Zr4AlCdC2 (space group P-6m2) by r2SCAN-L (remark: doubtful: it includes the strain energy of another functional's geometry) → formation energy -0.68 eV/atom
In4Ga2AlP7 (space group R3m) by PET-MAD-S 1.6 (machine-learned potential) → formation energy -0.43 eV/atom